Computed values

According to r²SCAN+rVV10, α-tin monosulfide (orbitals: S Sn) has a computed monolayer Eg,dir − Eg of 0.07 eV, a single-layer E_vac − E_VBM (E_vac − EF for a metal) of 4.95 eV, a vacuum level difference across the freestanding monolayer of 0.00 eV, a computed band gap shift of the free-standing single layer relative to the bulk of 0.89 eV and an isolated-layer net areal moment density m/A of 0 μB per nm². At the DFT-r2SCAN level, Na3WO3F3 (R3) shows a bulk modulus of 52 GPa.